Calculated properties

The reaction CH3Cl(g) → CH3* + Cl* (dissociative adsorption; CH3 goes to the C atom and Cl to the Si atom) at an atom of a step's edge and a top atom bonded to it (bare C and bare Si) on otherwise H-terminated 4H-SiC(0001) with bilayer steps (2.62 nm² slab cell) was studied in HSE06-D3(BJ)//r²SCAN+rVV10 (remark: not checked against measurements), where its adsorption energy of the reactant before it reacts (negative values mean binding) equals -0.89 eV and its reaction energy with the separated reactants as the zero of energy, to the product equals -3.87 eV.
Within scalar-relativistic CCSD(T), an isolated neutral C–V atom pair (lowest state found, referenced to the free atoms) (remark: not checked against measurements) is found to have a pair potential V(r) at r = 0.8 Å of 56.65 eV, a pair potential V(r) at r = 0.9 Å of 30.75 eV, a pair potential V(r) at r = 1 Å of 15.44 eV, a pair potential V(r) at r = 1.1 Å of 6.826 eV, a pair potential V(r) at r = 1.2 Å of 1.812 eV and a pair potential V(r) at r = 1.3 Å of -1.104 eV.
gaseous BH2(SiMe3) (name: (trimethylsilyl)borane) was studied in CCSD(T)//ωB97X-D3(BJ) (remark: not checked against measurements), where its vertical ionization energy equals 9.81 eV, its adiabatic ionization energy (rearranged cation) equals 8.39 eV, its EA_vert equals 0.38 eV, its adiabatic electron affinity EA_ad equals 0.68 eV and its vertical detachment energy of the anion equals 0.81 eV.
A Ga atom (neighbours O at 1.81, 1.86, 1.87 and 2.00 Å; nearest metal Ga at 2.88 Å; 2.45 Å from the defect) at an O vacancy (charge +2; the missing O was bonded to 1 In and 2 Ga; nearest metals Ga at 2.4 Å, In at 2.5 Å, Ga at 2.9 Å, Ga at 2.9 Å and Ga at 3.3 Å) in a-InGaZnO (In:Ga:Zn = 1:4:1) was studied in LAK on r²SCAN geometries (remark: such values missed their lab check; a learned potential made the glass), where its NQCC C_Q for Ga-71 equals 51.9 MHz and its EFG asymmetry parameter η equals 0.46.
A carbon-on-oxygen substitution in monoclinic zirconia in No. 14 (charge +2, spin 1, on the O site with 3 Zr at a mean 2.09 Å, about C1 symmetry, nucleus: Zr with 6 O at 2.09 to 2.26 Å and 1 C at 2.37 Å, 2.37 Å from the atom with the most spin) was studied in r²SCAN on HSE06 geometries (remark: this charge is never the stable one; the ground state is unsure; the isotropic part is numerically unsure by about 3 MHz; the isotropic part lacks core polarization; in a test radical the isotropic part was over 25% off the all-electron value), where its ⁹¹Zr Fermi contact term A_iso equals -32.6 MHz.
Within PBEsol, anatase TiO2:In,Li (2 In replacing Ti, 2 interstitial Li, 8-formula-unit cell) (lowest-energy config. found, stress σ = 0, s.g. P1) (remark: not checked against measurements) is found to have an ω_min of the optical phonons at Γ (26-atom cell, nonanalytic term excluded) of 70 cm-1 and a highest zone-centre optical phonon frequency in the 26-atom cell without LO-TO splitting of 792 cm-1.
Within DD-r²SCAN, interstitial O next to interstitial O in HfO2 in Pca21 (in its lowest form at each charge) (remark: not checked against measurements) is found to have a relaxation volume ΔV_rel of the +2 charge state, Fermi energy at the valence band edge of 16.8 Å^3, an Ω_rel for q = +2 with E_F at the conduction-band minimum of 20.5 Å^3, a dE_f/dε_∥ ((001) biaxial strain, tension positive, charge state +2, E_F = E_VBM) of -274 meV/% and a linear coefficient of E_f(ε) for uniaxial stress in the [100] direction, ε > 0 in tension, charge state +2, ε_F at the VBM of -125 meV/%.
polar orthorhombic (Pca21) Hf0.5Zr0.5O2 with Ce on 6.25% of the cation sites ((001) film at +2% biaxial strain, one quasi-random Hf15Zr15Ce2O64 cell) was studied in r²SCAN+rVV10, where its ECN of O equals 3.3 and its mean O bond length equals 2.157 Å.
Within r2SCAN, a complex of a fluorine-on-oxygen substitution and a fluorine-on-oxygen substitution in low quartz (silica) (ground-state structure at each charge state q) (remark: not checked against measurements) is found to have a relaxation volume in charge state 0 of 9.0 Å^3, a strain derivative of the formation energy in charge state 0 under tensile biaxial strain in the (001) plane of -34 meV/%, a strain sensitivity of the defect formation energy under [100] uniaxial tensile stress, signed minimum over orientations (q = 0) of -58 meV/% and a dE_f/dε for uniaxial stress ∥ [100] (ε > 0 in tension, q = 0, max. over orientations) of 8 meV/%.
Within HSE06 on r²SCAN+rVV10 geometries, polar orthorhombic (Pca21) Hf0.5Zr0.5O2 with Mg on 3.12% of the cation sites and compensating vacancies on 1.56% of the O sites (clamped to the polar phase's (001) plane at 0% biaxial strain, in its own lowest orientation, one quasi-random Zr16Hf15MgO63 cell) (remark: not checked against measurements) is found to have a top of the occupied states relative to that of the polar orthorhombic Pca2_1 film, anion-aligned of 0.00 eV and a ΔE_CBM vs polar Pca21 film (anion alignment) of 0.00 eV.
substitutional Ti on the Sc sublattice at the L12 Al3Sc Σ11[1-10](113) STGB (Sc-site substitution at the site of greatest compression, GB area per solute 1.11 nm²) was studied in r2SCAN (remark: not checked against measurements), where its solute segregation energy, referenced to a substitutional site in bulk Al3Sc (negative values favour segregation) equals -0.11 eV.
Within r2SCAN, indium in No. 139 (body-centred tetragonal structure, in tension along [100], other stresses relaxed) (remark: in r2SCAN the structure is unstable, or nearly so, even before it's strained) is found to have a Young's modulus E in the linear elastic regime of 24.7 GPa.
the reactant complex of the gas-phase protolysis MoH2Cp2 + HI → MoHCp2I + H2 (in the singlet electronic state) was studied in ωB97X-D3(BJ), where its entropy difference ΔS vs. free reactants (298 K, 1 bar) equals -132.0 J/(mol K) and its Hirshfeld partial charge summed over the first reactant's atoms equals 0.10 e.
Mg impurity at the Σ5 (310)[001] symmetric tilt grain boundary in face-centered cubic Cu (Γ = 1/0.81 atoms/nm²) was studied in r2SCAN (remark: only its sign was checked against measurements), where its Rice-Wang change in cleavage work per impurity atom (negative when embrittling), impurity left in place on cleavage equals 0.19 eV and its change in ideal work of separation per area, solute remaining where cleavage leaves it equals 0.04 J m⁻².
An In atom (bonded to 5 O at 2.04 to 2.56 Å) in amorphous In-Zn-O with In:Zn = 5:1 (defect-free quenched configuration #1) was studied in LAK on r²SCAN geometries (remark: such values missed their lab check, which had only other elements; a learned potential made the glass), where its nuclear quadrupole interaction constant C_Q(¹¹⁵In) equals 339 MHz.
an O vacancy in amorphous InGaZnO4 of low density (4.75 g/cm³) (mean over O sites bonded to 1 In + 3 Zn) was studied in r2SCAN (remark: a learned potential made the glass; not checked against measurements), where its ΔE relative to the O-site average, q = +2 equals -0.29 eV.
Within optB88-vdW//rev-vdW-DF2, the surface step Rh(CH2CHCH2)* + O* → Rh(CH2CHCH)* + OH* on the (111) face of rhodium (remark: the same calculation in rev-vdW-DF2 missed its lab check) is found to have an E_act vs. separately adsorbed reactants of 1.40 eV.
Within r2SCAN, an additional magnesium atom in an amorphous Si-rich SiN:H matrix with 13 atomic percent hydrogen (q = +1, average of the lowest-energy sites of the cells) (remark: this method missed its lab check; the glass is a bond-switching model; charge or spin leaves the guest in some cells; the guest binds to a flaw of the glass in some cells) is found to have a separation of the magnesium atom from its closest neighbor of 2.03 Å.
Within r²SCAN+rVV10, Ge(100) slab with H surface coverage of 7.8 atoms per square nanometre, built from the bare p(2×2) surface with buckled dimers (lateral cell area of 1.28 nm²) (remark: a rebuilt layer, which a real surface needn't reach; from a provisional projection) is found to have a mean H-Ge ICOHP for added hydrogen bonded to 1 Ge of -6.04 eV and an ICOBI_avg (H–Ge) for added H with 1 H–Ge bonds of 0.94.
Substitutional Si solute on the Ga site at a coherent (111) twin boundary in gallium arsenide in No. 216 (rotation twin, q = +1) was studied in HSE06 on r²SCAN geometries (VASP) (remark: not checked against measurements; uncertain by about 0.005 eV from the potential step across the fault), where its dopant segregation energy at the site closest to the fault plane, taken from the side of the polar fault with the lower dopant energy, negative values meaning segregation is favored equals 0.006 eV and its minimum segregation energy over sites near the planar fault, for the side of the polar fault on which the defect has the lower energy, negative if bound to the fault equals -0.016 eV.
Ru dissolved in tungsten disilicide in No. 139 (chemical potentials bounded by the elemental phases or spontaneous vacancy formation, competing compounds not considered) was studied in RPBE on r²SCAN geometries (remark: the same calculation in r2SCAN missed its lab check; may not be converged with the cell's size; this route is in doubt), where its equilibrium activation energy Q for diffusion via W vacancies in the W-rich limit, measured from its lowest-energy site equals 9.02 eV and its activation energy for W-vacancy-mediated diffusion at equilibrium under Si-rich conditions, referenced to the most stable site equals 8.11 eV.
Within r2SCAN, a self-supporting film (orientation (110), thickness 0.44 nm) of silver in No. 225 (3 atomic layers thick, [001] transport direction, T = 300 K) (remark: not checked against measurements) is found to have a width-normalized ballistic conductance at ΔE_F = -0.2 eV of 4.94 G₀/nm, a width-normalized ballistic conductance at ΔE_F = -0.1 eV of 5.10 G₀/nm, a width-normalized ballistic conductance at ΔE_F = +0.1 eV of 5.32 G₀/nm and a width-normalized ballistic conductance at ΔE_F = +0.2 eV of 5.41 G₀/nm.
A zinc-vacancy complex in silicon (charge -2, spin 1, about C3v symmetry, nucleus: Zn with 3 Si at 2.38 Å, part of the defect, 3.58 Å from the atom with the most spin) was studied in r²SCAN on HSE06 geometries (remark: the isotropic part lacks core polarization), where its ⁶⁷Zn isotropic hyperfine interaction A_iso equals -6.89 MHz and its axial hyperfine parameter b(⁶⁷Zn) (where A∥ = a + 2b) equals -0.62 MHz.
the reaction Al(CH3)3* → Al(CH3)2* + CH3* on Mo(110) precovered with 5.3 Br per nm² (1.12 nm² cell) was studied in harmonic transition-state theory on RPBE//rev-vdW-DF2 (remark: the layer rearranges into a higher form than its reference, and a lower one may exist; may be too fast, as any rise to the separated fragments isn't counted), where its log₁₀ of the reaction probability per gas-surface collision at 300 °C, without blocking by the layer equals -14.1.
Within ωB97M-V/SMD//B3LYP-D4, the transformation of H3PO4 + SiCl(OSiH3)3 into SiCl(OSiH3)2(OP(O)(OH)2) + SiH3(OH) with H2O as the solvent (purely implicit solvation in pure water, undissociated molecules at 1 M) (remark: checked against only a few measurements) is found to have a Gibbs free energy of reaction at 25 °C of 20.8 kJ/mol and a ΔE_elec of reaction of 7.4 kJ/mol.
the isolated neutral Al–Al diatomic system (lowest electronic state found, head-on collision, vs. center-of-mass energy) was studied in scalar-relativistic CCSD(T) (remark: not checked against measurements), where its distance of closest approach at 1000 eV equals 0.3669 Å and its distance of closest approach at 3000 eV equals 0.2257 Å.
the aqueous reaction of HCl with Si(NHSiH3)2(OH)–NHSiH3 (a molecular model of silicon nitride) to cleave the Si–N linkage (direct reaction with 1 molar preassociated etchant, no adduct formed, 3 added explicit waters, not the lowest path identified) was studied in PBE0-D3(BJ)/SMD//B3LYP-D4 (remark: this method missed its lab check; ωB97M-V's Si-N barriers are far below those from measured etch rates), where its Δ‡G at 25 °C (greatest increase from the reactants or any preceding local minimum) equals 54.6 kJ/mol.
The reaction HfCl2* + F* + HCl(g) → HfCl3* + HF(g) at a top Hf atom (originally bonded to 6 F) on HfF4 (amorphous) (lateral cell area of 1.39 nm²) was studied in RPBE//r²SCAN+rVV10 (remark: not checked against measurements; a state may be metastable; one site of one small amorphous model), where its reaction energy ΔE for taking up the ligand equals 0.53 eV.
gaseous Al(CF3)Cl (name: chloro(trifluoromethyl)aluminium) was studied in PBE0-D3(BJ)//ωB97X-D3(BJ) (remark: not checked against measurements), where its vertical ionization energy equals 8.92 eV, its adiabatic ionization energy (rearranged cation) equals 6.67 eV, its EA_vert equals 1.78 eV, its adiabatic electron affinity EA_ad equals 2.27 eV and its vertical detachment energy of the anion equals 2.73 eV.
Within HSE06, ZrO2 in the tetragonal P42/nmc phase with 25% cerium substitution on the cation sublattice (0 GPa, Zr24Ce8O64 quasirandom supercell, single configuration) (remark: the same calculation in r2SCAN+rVV10 missed its lab check) is found to have a mean static dielectric constant at fixed strain of 49.9, an ε_min^S (static, smallest principal value) of 22.9, a second-largest principal static permittivity at constant strain of 58.2 and a highest principal component of the static clamped-strain permittivity of 68.5.
Within PBEsol on r²SCAN+rVV10 geometries, tetragonal PbTiO3 with Sr replacing Pb at the 180° domain wall on (100) (under SrTiO3 epitaxial constraint on a and b, charge state 0, defect at (0, 0, 0) in paraelectric-cell coordinates, wall area per defect 65 Å², wall advancing as a flat plane) (remark: not checked against measurements) is found to have a domain-wall step barrier through the defect, easier direction of 0.259 eV, an activation energy for the domain wall to step through the defect (harder direction) of 0.357 eV, an overall barrier to wall passage through the defect, lower-barrier direction of 0.418 eV, an E_a for domain-wall motion past the defect (overall, hard direction) of 0.425 eV and a barrier to domain-wall motion in the defect-free reference, same wall area of 0.317 eV.
Within HSE06, a scandium-on-lanthanum substitution in A-lanthanum oxide (ground-state structure at each charge state q) (remark: the supercell may bias an open shell's anisotropy; not checked against measurements) is found to have a P_min (q = +1, E_F at VBM), lowest principal value of the elastic dipole tensor P_ij (P > 0 for expansion) of -4.6 eV, a median eigenvalue of P_ij for q = +1 and E_F = E_v (positive = lattice expansion) of -4.5 eV and a largest principal value of the elastic dipole tensor in charge state +1 with the Fermi level at the VBM (positive for lattice expansion) of 0.7 eV.